At the the study of adsorption in HSE06+D4 (starting from r2SCAN's structures) level, a (010)-oriented surface of SrCdHf₂O₆ in No. 26 shows a F adsorption energy (HSE06+D4) of 0.44 eV.